First-principles data

crystal	symmetry	method	remark	formation energy [eV/atom]
K2PoI6	I4/m	r²SCAN	-	-1.07
monoclinic SrCaLa2Pt8	C2/m	HSE06	-	-0.96
tetragonal MgLa3Y2	P4/mmm	HSE06	doubtful: it includes the strain energy of another functional's geometry	0.00
monoclinic AgHgAlTe3	Cm	r²SCAN+rVV10	-	-0.30
orthorhombic Cd2TlPN4	Pmn21	WC	doubtful: it includes the strain energy of another functional's geometry	0.09
orthorhombic Ca3SeSiC2	Cmmm	optB86b-vdW	-	-0.26
BaAgO2	Cmcm	HSE06	doubtful: it includes the strain energy of another functional's geometry	-1.17
tetragonal MoPt	P4/mmm	PBEsol	-	-0.30
Pt2AgGa	P4/mmm	HSE06	-	-0.53
orthorhombic Hf2Zr2CN3	Cmmm	MACE-MPA-0 (machine-learned potential)	-	-1.62
rhombohedral ScNbP2	R3m	SCAN	-	-1.34
tetragonal Hf3ZrSn2	P-4m2	PBEsol	-	-0.38
monoclinic Sr5CaAg4Hg2	C2/m	SOGGA	doubtful: it includes the strain energy of another functional's geometry	-0.28
MgHg7SSe7	P3m1	WC	doubtful: it includes the strain energy of another functional's geometry	-0.39
TaMn	Pm-3m	HSE06	doubtful: it includes the strain energy of another functional's geometry	0.37
rhombohedral SrPdBr6	R-3	LDA+SOC	doubtful: it includes the strain energy of another functional's geometry	-1.18